Simulation summary

| Compound | Functional | Thermal depth of the first trapped electron [eV] | Optical ionization energy of the first trapped electron [eV] | Effective correlation energy U_eff [eV] |
|---|---|---|---|---|
| fourfold-coordinated vacancy next to Al and Mg in polar HfO2 at Δμ(O) = −2 eV | VASP (PBEsol, Makov-Payne) | 0.641 | 1.71 | 0.148 |